Simulation summary

Calculations on tetragonal CaMgPH in P4/nmm, #129 with LDA+SOC yield a softest optical mode frequency at q = 0 (negative if unstable) of 105.9 cm⁻¹.
With r²SCAN+rVV10+SOC, we obtain for hexagonal Mg₄Pt₂GaSi in P6̄m2, #187 an average volume per atom of 17.1 Å^3/atom.